Simulation summary

- Ge3RhSr [I4mm, tetragonal]: DFT-PBEsol elastic constant C33 151.9 GPa, elastic constant C44 40.62 GPa, polycrystalline Poisson's ratio ν (Hill average) 0.304, longitudinal sound speed in the polycrystalline material 4.596 km/s, polycrystalline transverse sound velocity 2.439 km/s, Θ_D (elastic) 300.3 K
- HfS6Zr3 [C2/m, monoclinic]: DFT-r2SCAN E_form -1.87 eV per atom
- NbV2W9 [Immm, orthorhombic]: r2SCAN+SOC V/N 15.6 Å³/atom
- N3NbZr3(0 0 1) surface [Cmcm, orthorhombic], 6.9 Å slab: DFT-r2SCAN avg. NN distance r_NN 2.185 Å, z_max − z_min of the slab's atomic positions 4.788 Å, min. internuclear distance 2.116 Å
- BeCd2SeTe3Zn [Cm, monoclinic]: DFT-HSE06 E_form -0.57 eV per atom
- Mg2Pd3Sb [P-3m1, trigonal]: PET-OMat-S (machine-learned potential) incompressibility 101 GPa
- P2Pd7Sn(1 1 0) surface [Fmmm, orthorhombic], 5.9 Å slab: r2SCAN+D3(BJ) E_vac − E_F 4.53 eV
- Al8Fe6IrPt [I4/mmm, tetragonal]: PBEsol+DMFT long-time d-shell moment in the paramagnet (maximum over sites) 0.659 Bohr magnetons, maximum equal-time d-shell moment 1.744 Bohr magnetons, quasiparticle mass renormalisation 1.642
- HgZnC4N4S4 [P1], Te substituting for S, 1 in 8: r2SCAN+D3(BJ)-ATM substitutional energy 0.85 eV
- Al2GaIn3N6 [C2, monoclinic]: DFT-r2SCAN V/N 12.9 Å³/atom
- BaSr3Mg2Si4O14 [Cm]: DFT-r2SCAN (remark: doubtful) harmonic mean of the directional hole effective masses 3.346 m₀
- Cs2SnBrCl3I2 [Fmm2]: rSCAN (remark: doubtful: it includes the strain energy of another functional's geometry) energy of mixing ΔE_mix (reference states: Cs2SnBr4I2 and Cs2SnCl4I2, both in space group I4/mmm) 1.897 meV/atom
- Mg2N3Nb [C2/c, monoclinic]: DFT-r2SCAN ρ_calc 4.158 g/cm3, avg. NN distance r_NN 2.006 Å, a-axis length 9.471 Å, unit-cell parameter b 6.145 Å, c 5.696 Å, lattice parameter β (conventional cell) 117.8 °
- In3GaSe4 [R3m]: DFT (LDA) calculated E_LUMO − E_HOMO 0.156 eV
- Ge3Sc [Cmcm, orthorhombic], neutral nitrogen in an interstitial position (N_i), 32-atom cell, Sc-rich growth conditions: DFT-r2SCAN E_form 0.60 eV
- Ge3Sb2Se3Te3 [Cm, monoclinic], substitutional copper impurity at the germanium site (CuGe) (site 2 of 3), 1 out of 9: r2SCAN+rVV10 electronic density of states near the Fermi level (within about 0.4 eV) 0.209 states/eV per atom
- LaO9Ta3 [Pnma, orthorhombic]: RS-DDH calculated width of the largest electronic gap close to E_F 4.640 eV, calculated E_LUMO − E_HOMO 4.640 eV; vs measured: LaO9Ta3 (perovskite): band gap 3.87 eV
- YScAs2O8 [I-4m2], neutral Y-on-Sc antisite, 48-atom cell, from the pure elements: DFT (LDA) (remark: doubtful: it includes the strain energy of another functional's geometry) E_form -1.09 eV
- CoMoP2 [P63/mmc], (10-10) surface, 14.2 Å film: DFT-HSE06 calculated VBM–CBM gap 0.00 eV
- 4Hc-tantalum diselenide, substitutional carbon impurity at the selenium site (CSe) (site 1 of 4), 1 out of 24: r2SCAN+D3(BJ) a-axis length 3.449 Å, c 25.51 Å, doped-site bond distance d_avg, averaged over the 3 nearest neighbours 2.082 Å, per-atom volume change ΔV/V_0 -0.447 %
- BaSrZnAl [R3m], (11-20) surface, 8.9 Å film: HSE12 (remark: doubtful: it includes the strain energy of another functional's geometry) E_surf 0.57 J/m²
- CuFeGa2Hf2Ir2 [P-4m2, tetragonal], neutral iron vacancy defect (VFe), 32-atom supercell, referenced to the pure elements: DFT-PBEsol E_form -0.13 eV
- calcium carbonate-IIIb(0 1 0) surface [P-1, triclinic], 12.1 Å slab: DFT (LDA) conduction band minimum below the vacuum level 2.16 eV
- PPdSr(11-20) surface [P6_3/mmc, hexagonal], 8.2 Å slab: DFT-PBEsol electronic density of states near the Fermi level (within about 0.2 eV) 0.713 states/eV per atom
- Ir3Ti4V [I4/mmm, tetragonal]: DFT-PBEsol E_form -0.76 eV per atom
- ScPdNi4 [F-43m], neutral Ni-on-Pd antisite, 24-atom cell, from the pure elements: r2SCAN+rVV10 E_form 0.90 eV
- boron monoselenide (BSe) [Fmm2, orthorhombic], freestanding sheet, number of layers: 4: revTPSS calculated lowest direct band-gap energy E_dir 2.971 eV
- delafossite YCuO2 [R-3m], Hg substituting for Cu, 1 in 7: DFT (LDA) (remark: doubtful: it includes the strain energy of another functional's geometry) substitutional energy 1.64 eV
- S4TaTl3 [I-43m, cubic], substitutional mercury impurity at the thallium site (HgTl), 1 out of 12: DFT-PBEsol net spin magnetization integrated over the cell 1 Bohr magnetons, largest single-site spin moment (m_max) 0.251 Bohr magnetons
- Ag2GaTi [P4/mmm, tetragonal]: TM total magnetic moment per atom 0.25 μB/atom
- InLa4Te3 [I4/mmm, tetragonal], substitutional zinc impurity at the indium site (ZnIn), 1 out of 4: DFT-HSE06 substitutional energy 0.85 eV
- monoclinic VTe2 [C2/m]: HSE03 calculated VBM–CBM gap 0.00 eV